bare monoclinic ZrO2(-111), surface Zr atom (bonded to 6 O, and to O of the adsorbate; 1.3 Å below the adsorbate-free surface's top heavy atom) beside intact adsorbed EtCOOH, coverage 0.75 per nm² / r2SCAN+rVV10 (remark: at best metastable, as a reacted form is lower; a bond of the surface opens) / shortest bond length Zr-O 2.04 Å / longest bond length Zr-O 2.21 Å / bond length Zr-O (to the adsorbate) 2.24 Å